1. ZrSc₃N₄ (Pm-3m): MS2 (remark: doubtful: it includes the strain energy of another functional's geometry) alloy formation enthalpy from the Fm-3m parent compounds ZrN and ScN -40.51 meV per atom
2. ZrScN2 (P4/mmm): PBEsol (remark: doubtful) alloy formation enthalpy from the Fm-3m parent compounds ZrN and ScN -54.54 meV per atom